Simulation summary

LaNiCuSi2 (lanthanum nickel copper silicide) in I-4m2 by DFT-r2SCAN => V/N 17 A^3/atom